Relaxed structures from a DFT study of CH4 adsorbed on Rh(100)

They can include metastable forms and reference structures, such as a clean host or a free molecule. Learned potentials proposed many of the starting structures, and made any amorphous part.

A slab (CH4Rh80), relaxed in rev-vdW-DF2 with the first 48 atoms held:
85
Lattice="10.7803 0 0 0 10.7803 0 0 0 25" pbc="T T F"
Rh 0 0 6
Rh 2.695 0 6
Rh 5.39 0 6
Rh 8.085 0 6
Rh 0 2.695 6
Rh 2.695 2.695 6
Rh 5.39 2.695 6
Rh 8.085 2.695 6
Rh 0 5.39 6
Rh 2.695 5.39 6
Rh 5.39 5.39 6
Rh 8.085 5.39 6
Rh 0 8.085 6
Rh 2.695 8.085 6
Rh 5.39 8.085 6
Rh 8.085 8.085 6
Rh 1.347 1.347 7.906
Rh 4.043 1.347 7.906
Rh 6.738 1.347 7.906
Rh 9.433 1.347 7.906
Rh 1.347 4.043 7.906
Rh 4.043 4.043 7.906
Rh 6.738 4.043 7.906
Rh 9.433 4.043 7.906
Rh 1.347 6.738 7.906
Rh 4.043 6.738 7.906
Rh 6.738 6.738 7.906
Rh 9.433 6.738 7.906
Rh 1.347 9.433 7.906
Rh 4.043 9.433 7.906
Rh 6.738 9.433 7.906
Rh 9.433 9.433 7.906
Rh 0 0 9.811
Rh 2.695 0 9.811
Rh 5.39 0 9.811
Rh 8.085 0 9.811
Rh 0 2.695 9.811
Rh 2.695 2.695 9.811
Rh 5.39 2.695 9.811
Rh 8.085 2.695 9.811
Rh 0 5.39 9.811
Rh 2.695 5.39 9.811
Rh 5.39 5.39 9.811
Rh 8.085 5.39 9.811
Rh 0 8.085 9.811
Rh 2.695 8.085 9.811
Rh 5.39 8.085 9.811
Rh 8.085 8.085 9.811
Rh 1.347 1.347 11.734
Rh 4.042 1.348 11.733
Rh 6.738 1.348 11.733
Rh 9.433 1.347 11.734
Rh 1.348 4.042 11.733
Rh 4.044 4.044 11.736
Rh 6.737 4.043 11.736
Rh 9.432 4.042 11.733
Rh 1.348 6.739 11.733
Rh 4.044 6.736 11.736
Rh 6.736 6.736 11.736
Rh 9.432 6.739 11.732
Rh 1.347 9.433 11.734
Rh 4.042 9.432 11.733
Rh 6.738 9.432 11.733
Rh 9.433 9.433 11.734
Rh 0 0 13.557
Rh 2.695 0 13.557
Rh 5.39 0 13.555
Rh 8.085 0 13.557
Rh 0 2.695 13.557
Rh 2.696 2.696 13.557
Rh 5.39 2.688 13.554
Rh 8.085 2.696 13.557
Rh 0 5.39 13.555
Rh 2.688 5.39 13.555
Rh 5.387 5.393 13.578
Rh 8.093 5.39 13.554
Rh 0 8.085 13.557
Rh 2.696 8.085 13.557
Rh 5.39 8.092 13.555
Rh 8.085 8.084 13.557
H 5.274 5.571 15.904
H 6.843 5.301 16.742
H 5.584 4.019 16.761
C 5.766 5.1 16.781
H 5.33 5.541 17.686

A slab (CH4Rh80), relaxed in rev-vdW-DF2 with the first 48 atoms held:
85
Lattice="10.7803 0 0 0 10.7803 0 0 0 25" pbc="T T F"
Rh 0 0 6
Rh 2.695 0 6
Rh 5.39 0 6
Rh 8.085 0 6
Rh 0 2.695 6
Rh 2.695 2.695 6
Rh 5.39 2.695 6
Rh 8.085 2.695 6
Rh 0 5.39 6
Rh 2.695 5.39 6
Rh 5.39 5.39 6
Rh 8.085 5.39 6
Rh 0 8.085 6
Rh 2.695 8.085 6
Rh 5.39 8.085 6
Rh 8.085 8.085 6
Rh 1.347 1.347 7.906
Rh 4.043 1.347 7.906
Rh 6.738 1.347 7.906
Rh 9.433 1.347 7.906
Rh 1.347 4.043 7.906
Rh 4.043 4.043 7.906
Rh 6.738 4.043 7.906
Rh 9.433 4.043 7.906
Rh 1.347 6.738 7.906
Rh 4.043 6.738 7.906
Rh 6.738 6.738 7.906
Rh 9.433 6.738 7.906
Rh 1.347 9.433 7.906
Rh 4.043 9.433 7.906
Rh 6.738 9.433 7.906
Rh 9.433 9.433 7.906
Rh 0 0 9.811
Rh 2.695 0 9.811
Rh 5.39 0 9.811
Rh 8.085 0 9.811
Rh 0 2.695 9.811
Rh 2.695 2.695 9.811
Rh 5.39 2.695 9.811
Rh 8.085 2.695 9.811
Rh 0 5.39 9.811
Rh 2.695 5.39 9.811
Rh 5.39 5.39 9.811
Rh 8.085 5.39 9.811
Rh 0 8.085 9.811
Rh 2.695 8.085 9.811
Rh 5.39 8.085 9.811
Rh 8.085 8.085 9.811
Rh 1.348 1.348 11.733
Rh 4.043 1.347 11.734
Rh 6.737 1.347 11.734
Rh 9.432 1.348 11.733
Rh 1.346 4.044 11.736
Rh 4.042 4.042 11.733
Rh 6.738 4.042 11.733
Rh 9.434 4.044 11.736
Rh 1.346 6.736 11.736
Rh 4.042 6.738 11.733
Rh 6.738 6.738 11.733
Rh 9.434 6.737 11.736
Rh 1.348 9.432 11.732
Rh 4.043 9.433 11.734
Rh 6.737 9.433 11.734
Rh 9.432 9.432 11.733
Rh 0 0 13.555
Rh 2.695 0 13.557
Rh 5.39 0 13.557
Rh 8.085 0 13.557
Rh 0 2.688 13.555
Rh 2.695 2.696 13.557
Rh 5.39 2.695 13.557
Rh 8.086 2.696 13.557
Rh 0.003 5.387 13.578
Rh 2.702 5.39 13.555
Rh 5.39 5.39 13.555
Rh 8.078 5.39 13.554
Rh 0 8.093 13.554
Rh 2.694 8.084 13.557
Rh 5.39 8.085 13.557
Rh 8.086 8.084 13.557
H 0.13 5.211 15.904
H 10.707 6.817 16.691
H 9.388 5.6 16.78
C 10.474 5.749 16.772
H 0.142 5.331 17.682

A slab (CH4Rh80), relaxed in rev-vdW-DF2 with the first 48 atoms held:
85
Lattice="10.7803 0 0 0 10.7803 0 0 0 25" pbc="T T F"
Rh 0 0 6
Rh 2.695 0 6
Rh 5.39 0 6
Rh 8.085 0 6
Rh 0 2.695 6
Rh 2.695 2.695 6
Rh 5.39 2.695 6
Rh 8.085 2.695 6
Rh 0 5.39 6
Rh 2.695 5.39 6
Rh 5.39 5.39 6
Rh 8.085 5.39 6
Rh 0 8.085 6
Rh 2.695 8.085 6
Rh 5.39 8.085 6
Rh 8.085 8.085 6
Rh 1.347 1.347 7.906
Rh 4.043 1.347 7.906
Rh 6.738 1.347 7.906
Rh 9.433 1.347 7.906
Rh 1.347 4.043 7.906
Rh 4.043 4.043 7.906
Rh 6.738 4.043 7.906
Rh 9.433 4.043 7.906
Rh 1.347 6.738 7.906
Rh 4.043 6.738 7.906
Rh 6.738 6.738 7.906
Rh 9.433 6.738 7.906
Rh 1.347 9.433 7.906
Rh 4.043 9.433 7.906
Rh 6.738 9.433 7.906
Rh 9.433 9.433 7.906
Rh 0 0 9.811
Rh 2.695 0 9.811
Rh 5.39 0 9.811
Rh 8.085 0 9.811
Rh 0 2.695 9.811
Rh 2.695 2.695 9.811
Rh 5.39 2.695 9.811
Rh 8.085 2.695 9.811
Rh 0 5.39 9.811
Rh 2.695 5.39 9.811
Rh 5.39 5.39 9.811
Rh 8.085 5.39 9.811
Rh 0 8.085 9.811
Rh 2.695 8.085 9.811
Rh 5.39 8.085 9.811
Rh 8.085 8.085 9.811
Rh 1.349 1.346 11.736
Rh 4.042 1.347 11.736
Rh 6.737 1.348 11.733
Rh 9.433 1.348 11.733
Rh 1.347 4.042 11.733
Rh 4.043 4.042 11.733
Rh 6.738 4.043 11.734
Rh 9.432 4.043 11.734
Rh 1.347 6.738 11.733
Rh 4.043 6.738 11.733
Rh 6.738 6.737 11.734
Rh 9.432 6.737 11.734
Rh 1.349 9.434 11.736
Rh 4.041 9.434 11.736
Rh 6.737 9.432 11.732
Rh 9.433 9.432 11.733
Rh 5.398 0 13.554
Rh 8.085 0 13.555
Rh 10.773 0 13.555
Rh 0.001 2.694 13.557
Rh 2.695 2.703 13.554
Rh 5.389 2.694 13.557
Rh 8.085 2.695 13.557
Rh 0 5.39 13.557
Rh 2.695 5.39 13.555
Rh 5.39 5.39 13.557
Rh 8.085 5.39 13.557
Rh 0.001 8.086 13.557
Rh 2.695 8.078 13.555
Rh 5.389 8.086 13.557
Rh 8.085 8.085 13.557
Rh 2.692 10.777 13.578
H 2.564 10.586 15.898
H 2.768 1.41 16.692
H 4.079 0.185 16.792
C 2.993 0.34 16.772
H 2.532 10.703 17.676

A slab (CH4Rh80), relaxed in rev-vdW-DF2 with the first 48 atoms held:
85
Lattice="10.7803 0 0 0 10.7803 0 0 0 25" pbc="T T F"
Rh 0 0 6
Rh 2.695 0 6
Rh 5.39 0 6
Rh 8.085 0 6
Rh 0 2.695 6
Rh 2.695 2.695 6
Rh 5.39 2.695 6
Rh 8.085 2.695 6
Rh 0 5.39 6
Rh 2.695 5.39 6
Rh 5.39 5.39 6
Rh 8.085 5.39 6
Rh 0 8.085 6
Rh 2.695 8.085 6
Rh 5.39 8.085 6
Rh 8.085 8.085 6
Rh 1.347 1.347 7.906
Rh 4.043 1.347 7.906
Rh 6.738 1.347 7.906
Rh 9.433 1.347 7.906
Rh 1.347 4.043 7.906
Rh 4.043 4.043 7.906
Rh 6.738 4.043 7.906
Rh 9.433 4.043 7.906
Rh 1.347 6.738 7.906
Rh 4.043 6.738 7.906
Rh 6.738 6.738 7.906
Rh 9.433 6.738 7.906
Rh 1.347 9.433 7.906
Rh 4.043 9.433 7.906
Rh 6.738 9.433 7.906
Rh 9.433 9.433 7.906
Rh 0 0 9.811
Rh 2.695 0 9.811
Rh 5.39 0 9.811
Rh 8.085 0 9.811
Rh 0 2.695 9.811
Rh 2.695 2.695 9.811
Rh 5.39 2.695 9.811
Rh 8.085 2.695 9.811
Rh 0 5.39 9.811
Rh 2.695 5.39 9.811
Rh 5.39 5.39 9.811
Rh 8.085 5.39 9.811
Rh 0 8.085 9.811
Rh 2.695 8.085 9.811
Rh 5.39 8.085 9.811
Rh 8.085 8.085 9.811
Rh 1.347 1.347 11.733
Rh 4.043 1.347 11.733
Rh 6.738 1.348 11.734
Rh 9.432 1.348 11.734
Rh 1.347 4.043 11.733
Rh 4.043 4.043 11.733
Rh 6.738 4.042 11.734
Rh 9.432 4.042 11.734
Rh 1.349 6.739 11.736
Rh 4.042 6.739 11.736
Rh 6.737 6.737 11.733
Rh 9.433 6.737 11.733
Rh 1.349 9.431 11.736
Rh 4.041 9.431 11.736
Rh 6.737 9.434 11.733
Rh 9.433 9.434 11.733
Rh 0 -0.001 13.557
Rh 2.695 0.007 13.555
Rh 5.389 -0.001 13.557
Rh 8.085 0 13.557
Rh 0 2.695 13.557
Rh 2.695 2.695 13.555
Rh 5.39 2.695 13.557
Rh 8.085 2.695 13.557
Rh 0.001 5.391 13.557
Rh 2.695 5.382 13.554
Rh 5.389 5.391 13.557
Rh 8.085 5.39 13.557
Rh 2.692 8.089 13.578
Rh 5.397 8.085 13.554
Rh 8.085 8.085 13.555
Rh 10.773 8.085 13.555
H 2.543 8.225 15.9
H 2.789 6.629 16.696
C 2.986 7.704 16.776
H 4.067 7.888 16.796
H 2.513 8.11 17.679

A slab (CH4Rh80), relaxed in rev-vdW-DF2 with the first 48 atoms held:
85
Lattice="10.7803 0 0 0 10.7803 0 0 0 25" pbc="T T F"
Rh 0 0 6
Rh 2.695 0 6
Rh 5.39 0 6
Rh 8.085 0 6
Rh 0 2.695 6
Rh 2.695 2.695 6
Rh 5.39 2.695 6
Rh 8.085 2.695 6
Rh 0 5.39 6
Rh 2.695 5.39 6
Rh 5.39 5.39 6
Rh 8.085 5.39 6
Rh 0 8.085 6
Rh 2.695 8.085 6
Rh 5.39 8.085 6
Rh 8.085 8.085 6
Rh 1.347 1.347 7.906
Rh 4.043 1.347 7.906
Rh 6.738 1.347 7.906
Rh 9.433 1.347 7.906
Rh 1.347 4.043 7.906
Rh 4.043 4.043 7.906
Rh 6.738 4.043 7.906
Rh 9.433 4.043 7.906
Rh 1.347 6.738 7.906
Rh 4.043 6.738 7.906
Rh 6.738 6.738 7.906
Rh 9.433 6.738 7.906
Rh 1.347 9.433 7.906
Rh 4.043 9.433 7.906
Rh 6.738 9.433 7.906
Rh 9.433 9.433 7.906
Rh 0 0 9.811
Rh 2.695 0 9.811
Rh 5.39 0 9.811
Rh 8.085 0 9.811
Rh 0 2.695 9.811
Rh 2.695 2.695 9.811
Rh 5.39 2.695 9.811
Rh 8.085 2.695 9.811
Rh 0 5.39 9.811
Rh 2.695 5.39 9.811
Rh 5.39 5.39 9.811
Rh 8.085 5.39 9.811
Rh 0 8.085 9.811
Rh 2.695 8.085 9.811
Rh 5.39 8.085 9.811
Rh 8.085 8.085 9.811
Rh 1.348 1.347 11.733
Rh 4.043 1.348 11.733
Rh 6.737 1.348 11.734
Rh 9.432 1.347 11.732
Rh 1.348 4.043 11.733
Rh 4.043 4.042 11.734
Rh 6.737 4.042 11.734
Rh 9.432 4.043 11.733
Rh 1.346 6.739 11.736
Rh 4.042 6.737 11.732
Rh 6.738 6.737 11.733
Rh 9.434 6.739 11.736
Rh 1.347 9.432 11.736
Rh 4.042 9.433 11.733
Rh 6.738 9.433 11.733
Rh 9.434 9.431 11.736
Rh 0 0.007 13.554
Rh 2.694 -0.001 13.557
Rh 5.39 0 13.557
Rh 8.086 -0.001 13.557
Rh 0 2.695 13.555
Rh 2.695 2.695 13.557
Rh 5.39 2.695 13.557
Rh 8.085 2.695 13.557
Rh 0 5.383 13.555
Rh 2.694 5.391 13.557
Rh 5.39 5.39 13.557
Rh 8.086 5.391 13.557
Rh 2.703 8.085 13.554
Rh 5.391 8.085 13.555
Rh 8.078 8.085 13.555
Rh 10.777 8.083 13.579
H 10.611 7.959 15.893
H 1.468 8.066 16.637
C 0.412 8.331 16.763
H 0.302 9.42 16.828
H 0.007 7.852 17.663
